First-principles data

## hafnium(IV) oxide [Pca21], hydrogen-hydrogen pair (H_i–H_i), C1-symmetric defect with net charge 0
PBEsol at r2SCAN's lattice results
H-H bond distance at the defect site: 0.774 Å